{"formula": "delafossite GaCuO₂", "sg": "R3̄m, No. 166", "case": "Cl_O", "xc": "HSE", "(+/0) level relative to the valence band maximum [eV]": 2.38, "donor ionization energy (+/0) [eV]": 0.07}